low-density a-InGaZnO4 model with ρ = 5.53 g·cm⁻³, Zn atom (bonded to 5 O; 3.96 Å from the defect) at an O vacancy (charge +2; the missing O was bonded to 1 In, 2 Ga and 1 Zn; nearest metals Ga at 2.1 Å, Ga at 2.2 Å, In at 2.5 Å, Zn at 2.8 Å and Ga at 3.7 Å) / HSE06 on r²SCAN geometries (remark: such values missed their lab check; a learned potential made the glass) / ⁶⁷Zn quadrupolar coupling constant C_Q 35.1 MHz